Computed values

Formula; Space group; Theory; Calculated energy band gap [eV]; measured
NaBaSb; P-62m; HSE06; 1.35; -
BaSbTe2; P4/mmm; PBEsol; 0.00; -
CsAuO2H2; P1; HSE06; 4.80; -
SrBi2O6; P-31m; HSE06; 2.92; optical gap 2.0 eV (diffuse reflectance)